First-principles data

Crystal & Space group & Case & Functional & Remark & Result \\
\hline
AlN & - & nearest-neighbor Ga$_{\mathrm{Al}}$–N$_{\mathrm{i}}$ pair, defect charge of +3 & DFT-r2SCAN & - & Bader charge of one Al atom 3.0 Å from the defect center 2.38 e; Bader charge of one Al atom 3.1 Å from the defect center 2.41 e; Bader charge of one N atom 3.2 Å from the defect center -2.35 e; Bader charge of one Al atom 3.3 Å from the defect center 2.41 e; 2-atom average of the Al net atomic charge (Bader) at 3.6 Å from the defect center 2.42 e; Bader charge of one N atom 3.7 Å from the defect center -2.32 e \\
bare Al(111) & - & surface Al atom (bonded to 9 Al, and to Si of the adsorbate; 0.1 Å above the adsorbate-free surface's top heavy atom; one of 2 alike) beside the adsorbed product of the step SiH3* → SiH2* + H* (earlier: SiH4 dissociates at its bond to H), coverage 0.91 per nm² & r²SCAN on r²SCAN+rVV10 geometries & the product may have lower forms & Al Bader charge (ground state) 0.60 e; q$_{Bader}$(Al) with the core hole (hole charge included) -1.16 e; spread of the Al 2p3/2 initial-state shifts across like atoms (highest minus lowest) 0.20 eV \\
OH-terminated α-Al$_2$O$_3$(1-102) with terminal and bridging OH densities of 4.1 and 4.1 nm⁻², respectively & - & surface Al atom (bonded to 4 O, and to O of the adsorbate; 0.7 Å below the adsorbate-free surface's top heavy atom) beside intact adsorbed acetic acid, surface coverage 0.82 nm⁻² & r²SCAN on r²SCAN+rVV10 geometries & a bond of the surface opens & Al Bader charge (ground state) 2.51 e; q$_{Bader}$(Al) with the core hole (hole charge included) 2.95 e \\
Si(100)-(2×1), with one OH and one H on each dimer, and every OH on the same side of the row & - & Al atom (bonded to 3 N, and to O of the surface) of intact adsorbed Al(NMe2)3, coverage 0.85 per nm² & r²SCAN on r²SCAN+rVV10 geometries & the surface is metastable, as it has a lower form; at best metastable, as a reacted form is lower & Al Bader charge (ground state) 2.43 e; q$_{Bader}$(Al) with the core hole (hole charge included) 2.78 e; increase in the adsorbate's Bader electron population with the core hole (an overestimate of the charge transfer) 0.16 \\
La$_2$O$_3$(0001) (hexagonal, hydroxylated, 10.0 OH/nm²) & - & Al atom (in AlCl; bonded to Cl, and to 3 O of the surface) of the adsorbed product of the step O-H* + O-AlMeCl* → (O)2AlCl* + CH4 (earlier: AlMe2Cl monomer binds at O-H and loses Me as CH4), surface coverage 0.83 nm⁻² & r²SCAN on r²SCAN+rVV10 geometries & one of several forms of this termination; the surface is metastable, as it has a lower form; the product may have lower forms & Al Bader charge (ground state) 2.44 e \\
hexagonal BN & - & nearest-neighbor Al$_{\mathrm{B}}$–B$_{\mathrm{N}}$ pair, at the measured lattice, charge +2, atom: Al with 3 N at 2.00 to 2.24 Å and 4 B at 2.11 to 2.53 Å, part of the defect & DFT-r2SCAN & - & net Bader charge on Al in the ground state 2.17 e \\
zinc-blende AlAs & F-43m & vacancy of Al next to interstitial H, charge -2, atom: Al with 4 As at 2.41 to 2.49 Å, 3.9 Å from the defect & DFT-r2SCAN & - & net Bader charge on Al in the ground state 1.97 e; change in Al Bader charge relative to the perfect crystal -0.02 e \\
NiSi$_2$ & Fm-3m, No. 225 & Al$_{\mathrm{Si}}$ center & DFT-r2SCAN & - & partial charge on aluminum from Bader analysis 2.20 e; atomic magnetic moment of aluminum 0 Bohr magnetons; V$_{rel}$ 0.2 Å^3; d$_{min}$(Al-Ni) 2.39 Å; d$_{min}$(Al-Si) 2.68 Å \\
amorphous Al2O3 between TaN(001) electrodes & - & Al atom (bonded to 3 O at 1.85 to 1.90 Å and 1 Ta at 2.71 Å; 2.4 Å into the amorphous Al2O3 from the electrode's outer plane) in a stack & DFT-r2SCAN & one small model of the interface; the stack has a lower, rebuilt form & Al Bader charge (ground state) 1.52 e; occupancy gain of the atom carrying the core hole (states within about ±1 eV of E$_F$) 0.03 \\
CuAl$_2$ & I4/mcm, No. 140 & crystal structure: C16 & DFT-r2SCAN & - & Al Bader charge (4 Cu, 7 Al coordination) 1.03 e; Bader charge of Cu on the site with 2 Cu and 8 Al neighbors -2.06 e \\
ZrSi2 & Cmcm & Al migration by the vacancy mechanism, on Si's site, paired with a vacancy of Si, axes c < a < b & DFT-r2SCAN & - & Bader charge on Al in the most stable configuration 0.90 e; μ(Al) in the lowest-energy state 0 Bohr magnetons; defect relaxation volume in the ground state -2.7 Å^3; minimum Al-Si distance in the ground state 2.61 Å; minimum Al-Zr distance in the ground state 2.87 Å \\
TiSi & Pnma, No. 62 & Al$_{\mathrm{Si}}$ center & DFT-r2SCAN & - & partial charge on aluminum from Bader analysis 0.28 e; atomic magnetic moment of aluminum 0 Bohr magnetons; V$_{rel}$ 3.9 Å^3; d$_{min}$(Al-Si) 2.42 Å; d$_{min}$(Al-Ti) 2.60 Å \\
m-ZrO$_2$ & - & nearest-neighbor Al$_{\mathrm{Zr}}$–La$_{\mathrm{Zr}}$ pair, charge -2, atom: Al with 6 O at 1.84 to 2.11 Å, part of the defect & DFT-r2SCAN & - & net Bader charge on Al in the ground state 2.52 e \\